Computed values

| formula | symmetry | method | result |
|---|---|---|---|
| NbAu4Zn | P4/mmm | r2SCAN | average atomic basin volume of niobium from Bader analysis 14.0 Å3; average atomic basin volume of gold from Bader analysis 19.1 Å3; average atomic basin volume of zinc from Bader analysis 10.9 Å3 |
| CsNiScF6 | Imma | r2SCAN+U | average atomic basin volume of cesium from Bader analysis 39.0 Å3; average atomic basin volume of nickel from Bader analysis 8.7 Å3; average atomic basin volume of scandium from Bader analysis 8.0 Å3; average atomic basin volume of fluorine from Bader analysis 15.3 Å3 |
| K3PaSe4 | Cmmm | r2SCAN+rVV10 | average atomic basin volume of potassium from Bader analysis 21.9 Å3; average atomic basin volume of protactinium from Bader analysis 20.7 Å3; average atomic basin volume of selenium from Bader analysis 41.4 Å3 |
| Ti3MoB4 | Pm | r2SCAN | average atomic basin volume of titanium from Bader analysis 9.2 Å3; average atomic basin volume of molybdenum from Bader analysis 14.5 Å3; average atomic basin volume of boron from Bader analysis 10.3 Å3 |
| rhombohedral lanthanum gallium oxide | R-3c | r2SCAN | average atomic basin volume of lanthanum from Bader analysis 17.3 Å3; average atomic basin volume of gallium from Bader analysis 6.6 Å3; average atomic basin volume of oxygen from Bader analysis 11.7 Å3 |
| MnPd8Au2 | C2/m | r2SCAN | average atomic basin volume of manganese from Bader analysis 10.8 Å3; average atomic basin volume of palladium from Bader analysis 15.5 Å3; average atomic basin volume of gold from Bader analysis 17.2 Å3 |
| rubidium metaborate (RbBO2) | R-3c | r2SCAN | average atomic basin volume of rubidium from Bader analysis 25.5 Å3; average atomic basin volume of boron from Bader analysis 1.8 Å3; average atomic basin volume of oxygen from Bader analysis 18.6 Å3 |
| ZrPd4Zn5 | P4/mmm | r2SCAN | average atomic basin volume of zirconium from Bader analysis 16.5 Å3; average atomic basin volume of palladium from Bader analysis 17.0 Å3; average atomic basin volume of zinc from Bader analysis 12.7 Å3 |
| Co2MnFe3(PO4)6 | R3 | r2SCAN+U | average atomic basin volume of cobalt from Bader analysis 9.7 Å3; average atomic basin volume of manganese from Bader analysis 6.6 Å3; average atomic basin volume of iron from Bader analysis 7.5 Å3; average atomic basin volume of phosphorus from Bader analysis 2.8 Å3; average atomic basin volume of oxygen from Bader analysis 14.8 Å3 |
| CeZnB5O10 | P21/c | r2SCAN+U | average atomic basin volume of cerium from Bader analysis 16.7 Å3; average atomic basin volume of zinc from Bader analysis 9.5 Å3; average atomic basin volume of boron from Bader analysis 1.3 Å3; average atomic basin volume of oxygen from Bader analysis 12.5 Å3 |
| RaPb3Cl8 | Pm-3m | r2SCAN+rVV10 | average atomic basin volume of radium from Bader analysis 29.3 Å3; average atomic basin volume of lead from Bader analysis 23.9 Å3; average atomic basin volume of chlorine from Bader analysis 30.4 Å3 |
| NpHO | R-3m | r2SCAN | average atomic basin volume of neptunium from Bader analysis 19.6 Å3; average atomic basin volume of oxygen from Bader analysis 13.4 Å3; average atomic basin volume of hydrogen from Bader analysis 9.0 Å3 |
| chalcopyrite AgGaSe2 | I-42d | r2SCAN+rVV10 | average atomic basin volume of silver from Bader analysis 23.1 Å3; average atomic basin volume of gallium from Bader analysis 14.6 Å3; average atomic basin volume of selenium from Bader analysis 30.1 Å3 |
| Fr2KTlBr6 | Fm-3m | r2SCAN+rVV10 | average atomic basin volume of francium from Bader analysis 47.9 Å3; average atomic basin volume of potassium from Bader analysis 19.3 Å3; average atomic basin volume of thallium from Bader analysis 18.7 Å3; average atomic basin volume of bromine from Bader analysis 42.1 Å3 |
| MgZn2BeO4 | I-42m | r2SCAN | average atomic basin volume of magnesium from Bader analysis 5.0 Å3; average atomic basin volume of zinc from Bader analysis 10.4 Å3; average atomic basin volume of beryllium from Bader analysis 1.4 Å3; average atomic basin volume of oxygen from Bader analysis 13.9 Å3 |
| Pd5Pt4Au | P4/mmm | r2SCAN | average atomic basin volume of palladium from Bader analysis 14.1 Å3; average atomic basin volume of platinum from Bader analysis 16.3 Å3; average atomic basin volume of gold from Bader analysis 17.0 Å3 |
| Cs5BiO4F2 | Amm2 | r2SCAN+rVV10 | average atomic basin volume of cesium from Bader analysis 35.9 Å3; average atomic basin volume of bismuth from Bader analysis 19.2 Å3; average atomic basin volume of oxygen from Bader analysis 19.8 Å3; average atomic basin volume of fluorine from Bader analysis 18.0 Å3 |
| Ca3Cu8Ga3 | C2/m | r2SCAN | average atomic basin volume of calcium from Bader analysis 13.1 Å3; average atomic basin volume of copper from Bader analysis 16.8 Å3; average atomic basin volume of gallium from Bader analysis 18.9 Å3 |
| Ca2CdAsP | Cmc21 | r2SCAN+rVV10 | average atomic basin volume of calcium from Bader analysis 14.6 Å3; average atomic basin volume of cadmium from Bader analysis 21.4 Å3; average atomic basin volume of arsenic from Bader analysis 35.6 Å3; average atomic basin volume of phosphorus from Bader analysis 35.5 Å3 |
| Pb2(SeO4)F2 | C2/c | r2SCAN | average atomic basin volume of lead from Bader analysis 20.5 Å3; average atomic basin volume of selenium from Bader analysis 8.2 Å3; average atomic basin volume of oxygen from Bader analysis 15.0 Å3; average atomic basin volume of fluorine from Bader analysis 13.7 Å3 |
| Fr3SiSe3 | C2/m | r2SCAN+rVV10 | average atomic basin volume of francium from Bader analysis 44.2 Å3; average atomic basin volume of silicon from Bader analysis 11.9 Å3; average atomic basin volume of selenium from Bader analysis 42.3 Å3 |
| Ta5Ga2As | Fmmm | r2SCAN | average atomic basin volume of tantalum from Bader analysis 16.1 Å3; average atomic basin volume of gallium from Bader analysis 16.3 Å3; average atomic basin volume of arsenic from Bader analysis 18.9 Å3 |
| SrMn3(P2O7)2 | P21/c | r2SCAN+U | average atomic basin volume of strontium from Bader analysis 17.5 Å3; average atomic basin volume of manganese from Bader analysis 10.1 Å3; average atomic basin volume of phosphorus from Bader analysis 2.8 Å3; average atomic basin volume of oxygen from Bader analysis 15.0 Å3 |
| CoPd2Pt8 | C2/m | r2SCAN | average atomic basin volume of cobalt from Bader analysis 9.6 Å3; average atomic basin volume of palladium from Bader analysis 13.9 Å3; average atomic basin volume of platinum from Bader analysis 15.9 Å3 |
| LaNi4Sn | Cmmm | r2SCAN | average atomic basin volume of lanthanum from Bader analysis 20.2 Å3; average atomic basin volume of nickel from Bader analysis 13.8 Å3; average atomic basin volume of tin from Bader analysis 19.6 Å3 |
| CaMg3Ni | Cmmm | r2SCAN | average atomic basin volume of calcium from Bader analysis 16.6 Å3; average atomic basin volume of magnesium from Bader analysis 16.4 Å3; average atomic basin volume of nickel from Bader analysis 45.1 Å3 |
| LiBe2AlTe4 | I-42m | r2SCAN+rVV10 | average atomic basin volume of lithium from Bader analysis 3.6 Å3; average atomic basin volume of beryllium from Bader analysis 3.2 Å3; average atomic basin volume of aluminum from Bader analysis 8.2 Å3; average atomic basin volume of tellurium from Bader analysis 46.5 Å3 |
| GaAlBi | P21/m | r2SCAN | average atomic basin volume of gallium from Bader analysis 22.5 Å3; average atomic basin volume of aluminum from Bader analysis 14.7 Å3; average atomic basin volume of bismuth from Bader analysis 32.9 Å3 |
| V3Al7 | C2/m | r2SCAN | average atomic basin volume of vanadium from Bader analysis 14.2 Å3; average atomic basin volume of aluminum from Bader analysis 14.7 Å3 |
| BeSe | P63/mmc | r2SCAN | average atomic basin volume of beryllium from Bader analysis 2.5 Å3; average atomic basin volume of selenium from Bader analysis 27.2 Å3 |
| Rb2InNpCl6 | P21/c | r2SCAN+U | average atomic basin volume of rubidium from Bader analysis 29.7 Å3; average atomic basin volume of indium from Bader analysis 31.5 Å3; average atomic basin volume of neptunium from Bader analysis 21.1 Å3; average atomic basin volume of chlorine from Bader analysis 37.4 Å3 |
| Hf2Mn2In | Cmmm | r2SCAN | average atomic basin volume of hafnium from Bader analysis 17.4 Å3; average atomic basin volume of manganese from Bader analysis 17.3 Å3; average atomic basin volume of indium from Bader analysis 25.4 Å3 |